{"formula": "AlInCu2S4", "sg": "I-42m, #121", "xc": "r²SCAN", "vibrational free energy (50 K) [meV/atom]": 41, "vibrational free energy (100 K) [meV/atom]": 37, "vibrational free energy (200 K) [meV/atom]": 20, "vibrational free energy (298 K) [meV/atom]": -6, "vibrational free energy (600 K) [meV/atom]": -127, "vibrational free energy (1000 K) [meV/atom]": -347}
{"formula": "Sc2Se3", "sg": "P21/m, #11", "xc": "r²SCAN+rVV10", "vibrational free energy (50 K) [meV/atom]": 31, "vibrational free energy (100 K) [meV/atom]": 27, "vibrational free energy (200 K) [meV/atom]": 8, "vibrational free energy (298 K) [meV/atom]": -22, "vibrational free energy (600 K) [meV/atom]": -156, "vibrational free energy (1000 K) [meV/atom]": -393}
{"formula": "A-type Y2O3", "xc": "r²SCAN", "vibrational free energy (50 K) [meV/atom]": 58, "vibrational free energy (100 K) [meV/atom]": 57, "vibrational free energy (200 K) [meV/atom]": 47, "vibrational free energy (298 K) [meV/atom]": 29, "vibrational free energy (600 K) [meV/atom]": -63, "vibrational free energy (1000 K) [meV/atom]": -243}
{"formula": "CrIn2S4", "sg": "Imma, #74", "xc": "r²SCAN", "vibrational free energy (50 K) [meV/atom]": 35, "vibrational free energy (100 K) [meV/atom]": 32, "vibrational free energy (200 K) [meV/atom]": 15, "vibrational free energy (298 K) [meV/atom]": -13, "vibrational free energy (600 K) [meV/atom]": -140, "vibrational free energy (1000 K) [meV/atom]": -366}
{"formula": "orthorhombic ReO2", "xc": "r²SCAN", "vibrational free energy (50 K) [meV/atom]": 79, "vibrational free energy (100 K) [meV/atom]": 78, "vibrational free energy (200 K) [meV/atom]": 72, "vibrational free energy (298 K) [meV/atom]": 60, "vibrational free energy (600 K) [meV/atom]": -12, "vibrational free energy (1000 K) [meV/atom]": -160}
{"formula": "Zn2Ge2AsP3", "sg": "C2, #5", "xc": "r²SCAN", "vibrational free energy (50 K) [meV/atom]": 42, "vibrational free energy (100 K) [meV/atom]": 39, "vibrational free energy (200 K) [meV/atom]": 25, "vibrational free energy (298 K) [meV/atom]": 0.0, "vibrational free energy (600 K) [meV/atom]": -115, "vibrational free energy (1000 K) [meV/atom]": -326}
{"formula": "Sc3VO6", "sg": "R-3", "xc": "r²SCAN+U", "vibrational free energy (50 K) [meV/atom]": 69, "vibrational free energy (100 K) [meV/atom]": 68, "vibrational free energy (200 K) [meV/atom]": 62, "vibrational free energy (298 K) [meV/atom]": 49, "vibrational free energy (600 K) [meV/atom]": -28, "vibrational free energy (1000 K) [meV/atom]": -184}
{"formula": "MnCs2F6", "sg": "Fm-3m, #225", "xc": "r²SCAN+U", "vibrational free energy (50 K) [meV/atom]": 46, "vibrational free energy (100 K) [meV/atom]": 41, "vibrational free energy (200 K) [meV/atom]": 22, "vibrational free energy (298 K) [meV/atom]": -7, "vibrational free energy (600 K) [meV/atom]": -133, "vibrational free energy (1000 K) [meV/atom]": -357}
{"formula": "α-LiNH2", "sg": "I-4, #82", "xc": "r²SCAN", "vibrational free energy (50 K) [meV/atom]": 185, "vibrational free energy (100 K) [meV/atom]": 184, "vibrational free energy (200 K) [meV/atom]": 179, "vibrational free energy (298 K) [meV/atom]": 169, "vibrational free energy (600 K) [meV/atom]": 112, "vibrational free energy (1000 K) [meV/atom]": -8}
{"formula": "tetragonal BaNi2As2", "sg": "I4/mmm", "xc": "r²SCAN", "vibrational free energy (50 K) [meV/atom]": 25, "vibrational free energy (100 K) [meV/atom]": 20, "vibrational free energy (200 K) [meV/atom]": -4, "vibrational free energy (298 K) [meV/atom]": -39, "vibrational free energy (600 K) [meV/atom]": -190, "vibrational free energy (1000 K) [meV/atom]": -449}
{"formula": "Al10V", "sg": "Fd-3m, #227", "xc": "r²SCAN", "vibrational free energy (50 K) [meV/atom]": 46, "vibrational free energy (100 K) [meV/atom]": 44, "vibrational free energy (200 K) [meV/atom]": 33, "vibrational free energy (298 K) [meV/atom]": 12, "vibrational free energy (600 K) [meV/atom]": -92, "vibrational free energy (1000 K) [meV/atom]": -288}
{"formula": "Re2LuBa4O12", "sg": "R-3m, #166", "xc": "r²SCAN", "vibrational free energy (50 K) [meV/atom]": 54, "vibrational free energy (100 K) [meV/atom]": 51, "vibrational free energy (200 K) [meV/atom]": 37, "vibrational free energy (298 K) [meV/atom]": 15, "vibrational free energy (600 K) [meV/atom]": -92, "vibrational free energy (1000 K) [meV/atom]": -290}